Simulation summary

B2GP-PLYP-D3(BJ)//ωB97X-D3(BJ) predicts that the gas-phase dissociative electron attachment e⁻ + tBu-dad → (CH3)3CNCHCHN + tBu⁻ (parent molecule: 1,4-di-tert-butyl-1,4-diazabutadiene) (remark: not checked against measurements) has a 0 K thermochemical threshold energy of 3.33 eV.

r2SCAN-D4//ωB97X-D3(BJ) gives the gas-phase dissociative electron attachment e⁻ + BMe2(iPr) → BMe2 + iPr⁻ (remark: not checked against measurements) a 0 K thermochemical threshold energy of 4.10 eV.

B2GP-PLYP-D3(BJ)//ωB97X-D3(BJ) predicts that the gas-phase dissociative electron attachment e⁻ + SiCl → Si⁻ + Cl (remark: not checked against measurements) has a 0 K thermochemical threshold energy of 3.08 eV.

ωB97M-V//ωB97X-D3(BJ) predicts that the gas-phase EI fragmentation CF3COF + e⁻ → [CF2CFO]⁺ + F + 2e⁻ (parent molecule: trifluoroacetyl fluoride) has a 0 K thermochemical threshold energy of 14.44 eV.

r2SCAN-D4//ωB97X-D3(BJ) predicts that the electron-attachment-induced cleavage of vapor-phase PFCl into neutral PF and the atomic chlorine anion (remark: not checked against measurements) has a 0 K thermochemical threshold energy of 0.01 eV.

r2SCAN-D4//ωB97X-D3(BJ) predicts that the gas-phase dissociative ionization e⁻ + TaF2Cl2 → TaFCl2 + F⁺ + 2 e⁻ (remark: not checked against measurements; a ground state's spin is unsure) has a 0 K thermochemical threshold energy of 23.49 eV.

PBE0-D3(BJ)//ωB97X-D3(BJ) gives the electron-attachment-induced cleavage of vapor-phase TaOCl into neutral TaCl and the atomic oxygen anion (remark: not checked against measurements; a ground state's spin is unsure; lacks the spin-orbit correction) a 0 K thermochemical threshold energy of 6.85 eV.

r2SCAN-D4//ωB97X-D3(BJ) predicts that the gas-phase ion-pair formation e⁻ + Si(OMe)4 → Si(OMe)3⁺ + OCH3⁻ + e⁻ (remark: not checked against measurements) has a 0 K thermochemical threshold energy of 9.78 eV.

B2GP-PLYP-D3(BJ)//ωB97X-D3(BJ) predicts that the gas-phase dissociative ionization e⁻ + AlH3(thf) → AlH3 + THF⁺ + 2 e⁻ (thf: tetrahydrofuran) (remark: not checked against measurements) has a 0 K thermochemical threshold energy of 10.39 eV.

PBE0-D3(BJ)//ωB97X-D3(BJ) predicts that the gas-phase ion-pair formation e⁻ + Cu(allyl)2 → Cu(allyl)⁺ + allyl⁻ + e⁻ (remark: not checked against measurements) has a 0 K thermochemical threshold energy of 8.35 eV.

CCSD(T)//ωB97X-D3(BJ) gives the gas-phase EI fragmentation pathway InH2(NH2) + e⁻ → [InH2]⁺ + NH2 + 2e⁻ (remark: not checked against measurements) a 0 K thermochemical threshold energy of 10.00 eV.

PBE0-D3(BJ)//ωB97X-D3(BJ) gives the gas-phase ion-pair formation e⁻ + Sn(OH)(Me-amd) → Sn(Me-amd)⁺ + OH⁻ + e⁻ (Me-amd: N,N'-dimethylacetamidinato) (remark: not checked against measurements) a 0 K thermochemical threshold energy of 7.88 eV.

r2SCAN-D4//ωB97X-D3(BJ) predicts that the gas-phase dissociative electron attachment e⁻ + Ge2H4 → GeH2GeH + H⁻ (parent molecule: digermene) (remark: not checked against measurements) has a 0 K thermochemical threshold energy of 2.12 eV.

B2GP-PLYP-D3(BJ)//ωB97X-D3(BJ) predicts that the gas-phase dissociative ionization e⁻ + SnF(NH2) → SnF⁺ + NH2 + 2 e⁻ (remark: not checked against measurements) has a 0 K thermochemical threshold energy of 10.55 eV.

PBE0-D3(BJ)//ωB97X-D3(BJ) predicts that the formation of the AsO⁺/I⁻ ion pair in electron collisions with free AsOI molecules (remark: not checked against measurements) has a 0 K thermochemical threshold energy of 7.81 eV.

PBE0-D3(BJ)//ωB97X-D3(BJ) predicts that the Cr⁺ + Cl⁻ ion-pair channel in gas-phase electron–CrCl collisions (remark: not checked against measurements) has a 0 K thermochemical threshold energy of 7.31 eV.

PBE0-D3(BJ)//ωB97X-D3(BJ) predicts that the gas-phase dissociative ionization e⁻ + Ru(CO)3(NH3) → Ru(CO)3⁺ + NH3 + 2 e⁻ (remark: not checked against measurements) has a 0 K thermochemical threshold energy of 8.93 eV.

CCSD(T)//ωB97X-D3(BJ) gives the gas-phase dissociative electron attachment e⁻ + Nb(NtBu)H → NbH⁻ + NtBu (remark: not checked against measurements; some of this molecule's thresholds have a large triples correction; a ground state's spin is unsure) a 0 K thermochemical threshold energy of 4.86 eV.

B2GP-PLYP-D3(BJ)//ωB97X-D3(BJ) gives the gas-phase ion-pair formation e⁻ + CuCp(py) → Cu(py)⁺ + Cp⁻ + e⁻ (py: pyridine) (remark: not checked against measurements) a 0 K thermochemical threshold energy of 6.98 eV.

CCSD(T)//ωB97X-D3(BJ) predicts that the gas-phase dissociative ionization e⁻ + SnOBr → SnBr⁺ + O + 2 e⁻ (remark: not checked against measurements) has a 0 K thermochemical threshold energy of 10.42 eV.

ωB97M-V//ωB97X-D3(BJ) predicts that the gas-phase dissociative electron attachment e⁻ + GeCl3(dmp) → GeCl3 + dmp⁻ (dmp: 3-dimethylaminopropyl) (remark: not checked against measurements) has a 0 K thermochemical threshold energy of 3.38 eV.

ωB97M-V//ωB97X-D3(BJ) predicts that the gas-phase EI fragmentation pathway SiCl3(OCH2CF3) + e⁻ → [SiCl3]⁺ + OCH2CF3 + 2e⁻ (remark: not checked against measurements) has a 0 K thermochemical threshold energy of 12.79 eV.

B2GP-PLYP-D3(BJ)//ωB97X-D3(BJ) predicts that the CH2FC⁺ (rearranged) + N + 2e⁻ channel in the electron ionization of gas-phase CH2FCN (parent molecule: fluoroacetonitrile) (remark: this method's mean absolute error is over its lab check's limit) has a 0 K thermochemical threshold energy of 15.49 eV.

ωB97M-V//ωB97X-D3(BJ) gives the gas-phase dissociative ionization e⁻ + GeF4(NHMe2) → GeF3(NHMe2) + F⁺ + 2 e⁻ (remark: not checked against measurements) a 0 K thermochemical threshold energy of 22.71 eV.